Relaxed structures from a DFT study of the gas-phase ligand exchange Mo(CH2CHCH2)Cp(CO)2 + SiH3N(CH3)2 → Mo(N(CH3)2)Cp(CO)2 + SiH3CH2CHCH2

They can include metastable forms and fragments. Learned potentials proposed many of the starting structures.

An intermediate (12 C, 19 H, 1 Mo, 1 N, 2 O and 1 Si atoms, singlet), relaxed in ωB97X-D3(BJ):
36
pbc="F F F"
Mo -1.047 -0.317 0.121
C -1.222 1.972 -0.485
H -0.817 2.143 -1.48
H -2.231 2.364 -0.348
C -0.396 1.85 0.638
H -0.923 2.001 1.587
C 1.085 2.12 0.703
H 1.334 2.402 1.737
H 1.331 3.013 0.101
C -1.804 -0.755 2.23
H -2.556 -0.14 2.722
C -0.391 -0.632 2.377
H 0.141 0.113 2.965
C 0.21 -1.681 1.642
H 1.282 -1.832 1.551
C -0.801 -2.45 1.012
H -0.646 -3.335 0.396
C -2.059 -1.889 1.385
H -3.038 -2.289 1.124
C -2.928 0.24 -0.072
O -4.04 0.505 -0.191
C -1.492 -1.074 -1.662
O -1.783 -1.575 -2.651
C 0.942 0.666 -2.228
H 0.109 0.436 -2.916
H 0.931 1.742 -2.014
H 1.883 0.479 -2.771
N 0.915 -0.13 -0.991
C 1.466 -1.442 -1.353
H 2.504 -1.322 -1.716
H 1.501 -2.119 -0.493
H 0.894 -1.941 -2.156
Si 2.441 0.852 0.25
H 3.52 1.578 1.06
H 3.169 0.887 -1.054
H 2.516 -0.444 0.98
